Computed values

| Formula | Symmetry | System | Theory | Remark | Result |
|---|---|---|---|---|---|
| Langmuir–Hinshelwood step Zn(C2H5)2F* + RuF4* → Ru(C2H5)F4* + Zn(C2H5)F* on Ru(0001) | - | - | harmonic transition-state theory on r2SCAN+rVV10//rev-vdW-DF2 | the same calculation in rev-vdW-DF2 missed its lab check on barriers; only an estimate, as no saddle converged | log10 of the forward rate constant in s⁻¹ (200 °C, per site at unit coverages) 3.9; log10 of the forward rate constant in s⁻¹ (300 °C, per site at unit coverages) 5.4; log10 of the forward rate constant in s⁻¹ (400 °C, per site at unit coverages) 6.5; log10 of the backward rate constant in s⁻¹ (300 °C, per site at unit coverages) 3.9 |
| a free-standing (001) film of 4 cation layers cut from monoclinic (P21/c) Hf0.5Zr0.5O2 | - | Hf and Zr in alternate planes, with 2 × (O replaced by 2 F) on each face per 27 Å² cell | HSE06 on r2SCAN+rVV10 geometries | this method missed its lab check; the k-mesh can miss a band edge | ionisation energy (from the bulk band edge, face with the higher vacuum level) 10.32 eV; ionisation energy (from the bulk band edge, face with the lower vacuum level) 10.29 eV |
| Si in place of one Mo atom 4.6 Å below the Mo/Si-terminated tetragonal MoSi2(110) surface | - | - | RPBE on rescaled rev-vdW-DF2 geometries | the same calculation in rev-vdW-DF2 missed its lab check on pure metals | substitution energy (Si taken from solid Si, Mo returned to solid Mo) 4.46 eV |
| OH/H-terminated Si(100)-(2×1) (one of each per dimer, all OH on the same side of the dimer row) | - | Si atom (in Cl2HSi; bonded to H and 2 Cl, and to O of the surface) of reacted SiHCl3 (split into Cl2H2OSi (with OH from the slab, with no bond to the surface) and Cl (on Si)), coverage = 0.85/nm2 | r2SCAN ΔSCF on r2SCAN+rVV10 geometries | not checked against measurements; other products may be lower | core-level Si 2p3/2 binding-energy shift (relative to Si bonded to H and 3 Cl in gaseous SiHCl3) -2.17 eV; initial-state part of the Si 2p3/2 shift (relative to Si bonded to H and 3 Cl in gaseous SiHCl3) -1.28 eV; final-state (screening) part of the Si 2p3/2 shift (relative to Si bonded to H and 3 Cl in gaseous SiHCl3) -0.89 eV |
| splitting of surface-bound Si2H6 into surface-bound SiH3SiH2 and one hydrogen adatom on the Si termination of C54-TiSi2(111) precovered with CH3CH(CH3)O at an areal density of 4.4 nm⁻² | - | slab cell with a surface area of 1.36 nm² | RPBE//rev-vdW-DF2 | the surface itself rearranges; the layer rearranges into a lower form than its reference; an adsorbed state may be short-lived; the layer has a lower arrangement that the search missed; counts from the reactant's rearranged layer; the top may be too high, as its layer is in a higher form than the reactant's; the search may have missed a lower arrangement of the layer; the barrier may be far too high, as the top wasn't joined to the reactant; no saddle, as the path falls straight to the products; further bonds break past the saddle; the reactant is unbound in this method, so this means little | energy of the proposed path's top above the adsorbed reactant 1.82 eV |
| aluminium nitride (AlN) | - | As_Al, charge +2, defect conc. 1E20 cm-3, w/o free-carrier scattering | PBEsol (partly with r2SCAN force constants) + T-matrix and Boltzmann transport | the same calculation in r2SCAN missed its lab check on dopants that give free carriers; the defect's scattering is probably a little low | lattice thermal conductivity at 300 K (perpendicular to c) 166 W/(m K); lattice thermal conductivity at 300 K (along c) 159 W/(m K) |
| nitrogen substituting for oxygen in amorphous indium gallium oxide with In:Ga = 1:5 | - | 3-fold O site, pre-defect bonds to Ga of 1.85/1.90/1.91 Å | DFT-r2SCAN | a learned potential made the glass; not checked against measurements, and a related check on crystals missed; the RPA puts such levels lower in energy; one site in one model | transition level below conduction band (+1/-1) 1.36 eV |
| NH adsorbed on fluorinated α-Al2O3(0001), with 15.3 bridging F per nm² | - | coverage 0.73 per nm², reacted: NHF (with F from the surface, on Al) | rev-vdW-DF2//r2SCAN+rVV10 | not checked against measurements; other products may be lower | reactive adsorption energy from the gas (negative if exothermic) -0.63 eV |
| hydroxylated m-HfO2(-111) slab with 2.3 singly coordinated and 2.3 bridge-bonded OH groups per nm² of surface | - | Hf atom (in C13H17Hf; bonded to 11 C, and to O of the surface) of the adsorbed product of the step O-H* + Hf(MeCp)2Me(OMe) → O-Hf(MeCp)2Me* + MeOH, coverage = 0.76/nm2 | r2SCAN+rVV10 | the product may have lower forms | shortest bond length Hf-C 2.27 Å; longest bond length Hf-C 2.61 Å; bond length Hf-O (to the surface) 1.95 Å; height above the adsorbate-free surface's top heavy atom 1.9 Å |
| crystalline InGaZnO4 (R3m) containing 4.9×10²⁰ cm⁻³ of substitutional Sn on 4% of the Ga positions | - | crystal with separate Ga and Zn layers, neutral dopants in a periodic supercell, undoped r2SCAN lattice parameters, without SOC | TASK on r2SCAN geometries | the same calculation in HSE06 missed its lab check | Fermi level above the valence band edge 3.254 eV; rise of the absorption edge 0.592 eV; optical effective mass of the electrons 0.373 m_e; unscreened plasma energy 1.35 eV |
| Σ99 (557)[1-10] symmetric tilt grain boundary in rock-salt TiN | - | - | DFT-PBEsol | not checked against measurements | work of separation 4.20 J/m² |
| reaction Rh(CH2CHCH2)(CO)2(g) + 17/2 O3(g) → Rh(s) + 5 CO2(g) + 2 H2(g) + 17/2 O2(g) + 1/2 H2O(g) | - | - | ωB97M-V with measured sublimation enthalpies | this method missed its lab check | reaction enthalpy at 298 K -35.64 eV |
| cubic boron nitride | - | C_i, 1 × 10²⁰ cm⁻³ defects in the +1 charge state, 1 unpaired electron each, excluding scattering by free carriers | HSE06 (partly with r2SCAN force constants) + T-matrix and Boltzmann transport | the same calculation in r2SCAN missed its lab check on dopants that give free carriers; the defect's scattering is probably a little low; leaves out scattering by the defect's spin or reorientation; from a small supercell, whose images affect the defect strongly | mean phonon-defect scattering rate (3 THz) 0.34 ns⁻¹; mean phonon-defect scattering rate (4 THz) 1.2 ns⁻¹; mean phonon-defect scattering rate (6 THz) 9.0 ns⁻¹; mean phonon-defect scattering rate (8 THz) 53 ns⁻¹; mean phonon-defect scattering rate (12 THz) 220 ns⁻¹; mean phonon-defect scattering rate (16 THz) 150 ns⁻¹ |
| amorphous InGaZnO4 (cooled at 3 K/ps) | - | O atom (neighbours Zn at 1.96 Å (which has 4 O), In at 2.04 Å (4 O), In at 2.13 Å (6 O), Zn at 2.15 Å (3 O); 2.62 Å from the defect) at an O vacancy (charge 0; the missing O was bonded to 1 In, 1 Ga and 2 Zn; nearest metals Zn at 1.7 Å, Ga at 1.8 Å, Zn at 2.3 Å, In at 2.4 Å and Zn at 2.9 Å), 1 eV broadening, energy scale calibrated to ZnO's measured peak | LAK with a full core hole on r2SCAN geometries | not checked against measurements; a learned potential made the glass | peak cross-section of the O K-edge absorption (1st of 4 peaks) 0.97 Mb; peak cross-section of the O K-edge absorption (2nd of 4 peaks) 0.78 Mb; peak cross-section of the O K-edge absorption (3rd of 4 peaks) 0.52 Mb; peak cross-section of the O K-edge absorption (4th of 4 peaks) 0.36 Mb |
| gaseous c-C3F6 | - | name: hexafluorocyclopropane | binary-encounter-Bethe (BEB) theory on Hartree-Fock orbitals with an ωB97M-V threshold | not checked against measurements | total electron-impact ionization cross section at 15 eV 0.301 Å²; total electron-impact ionization cross section at 20 eV 0.852 Å²; total electron-impact ionization cross section at 30 eV 3.43 Å²; total electron-impact ionization cross section at 50 eV 6.94 Å²; total electron-impact ionization cross section at 70 eV 8.62 Å²; total electron-impact ionization cross section at 100 eV 9.53 Å² |
| CuAl | C2/m | (310) surface, outer planes as cut: Al/Cu/Cu/Al2 at depths of 0.0/0.2/0.5/0.9 Å, axes: 12.1 × 4.1 × 6.9 Å | r2SCAN+rVV10//rev-vdW-DF2 | not checked against measurements | work function 4.31 eV |
| bare β-Ga2O3 (010) surface | - | surface Ga atom (bonded to 6 O; 1.5 Å below the surface's top heavy atom; one of 4 alike) | r2SCAN+rVV10 | the surface is metastable, as it has a lower form | shortest bond length Ga-O 1.85 Å; longest bond length Ga-O 2.21 Å |
| MoCp(CO)2 adsorbed on Mo(110) precovered with 11.4 O per nm² | - | slab cell with a surface area of 1.75 nm² | r2SCAN+rVV10//rev-vdW-DF2 | the same calculation in rev-vdW-DF2 missed its lab check on clean surfaces; the layer has a lower arrangement that the search missed | formation energy (against Mo(s), CH4(g), H2O(g) and H2(g)) 7.44 eV; change in adsorption energy from the clean surface (positive if weaker) 1.75 eV |
| amorphous Si3N4 with 4.3 NH2 and 4.3 NH per nm² | - | tetrakis(dimethylamido)hafnium adsorbed on a full inhibitor layer of methanesulfonic acid (bound by MeSO3H + NH2* → CH3SO3* + NH3; 3.4 per nm²), 1.16 nm² cell | r2SCAN+rVV10 | one patch of a glass that a learned potential made; the slab has a lower form | shortest distance from the molecule's Hf to an inhibitor's O 2.43 Å; height of the precursor's Hf above the undisturbed layer's top heavy atom 2.4 Å; net Bader charge of the adsorbed molecule 0.03 e |
| gas-phase dissociative electron attachment e⁻ + GaH(NEtMe) → Ga(NEtMe) + H⁻ | - | - | PBE0-D3(BJ)//ωB97X-D3(BJ) | not checked against measurements | thermochemical threshold energy at 0 K 0.71 eV |
| gas-phase dissociative electron attachment e⁻ + IrCp(CO)(PH3) → Ir(CO)(PH3) + Cp⁻ | - | - | ωB97M-V//ωB97X-D3(BJ) | not checked against measurements | thermochemical threshold energy at 0 K 2.04 eV |
| gaseous CrO2I2⁻ | - | doublet, anion of: diiododioxochromium | ωB97X-D3(BJ) | - | zero-point energy 0.224 eV; lowest harmonic wavenumber 62 cm-1; highest harmonic wavenumber 1078 cm-1 |
| gaseous RuF(CO)⁺ | - | triplet, cation of: carbonylfluororuthenium | ωB97X-D3(BJ) | a ground state's spin is unsure | Ru-F distance 1.804 Å; Ru-C distance 1.903 Å; C-Ru-F angle 95 degrees |
| gas-phase negative ion formation via e⁻ + SO2F2 → SOF2⁻ + O | - | - | PBE0-D3(BJ)//ωB97X-D3(BJ) | not checked against measurements | thermochemical threshold energy at 0 K 2.97 eV |